Calculated properties

When monoclinic RbTi5Se8 (C2/m) is calculated with PBEsol (remark: doubtful: it relaxed to a cell whose proportions differ from the given one's by over 8%), the density of states N(E) averaged over approximately EF ± 0.4 eV is 0.652 states/eV per atom.
We ran TM on titanium-site zirconium in B19 TiPt (Zr doping level: 25%) and found that its density of states N(E) averaged over approximately EF ± 0.4 eV is 0.945 states/eV per atom.
We ran r²SCAN on the neutral zirconium vacancy in hexagonal HfZrCGe (P-6m2) (32-atom supercell) and found that its density of states N(E) averaged over approximately EF ± 0.4 eV is 0.298 states/eV per atom.
We ran vdW-DF3-opt1 on the (101) surface plane of tetragonal VMo4Ge3 (I4/mcm) (film thickness 10.9 Å) (remark: doubtful: it includes the strain energy of another functional's geometry) and found that its E_surf is 2.11 J/m2.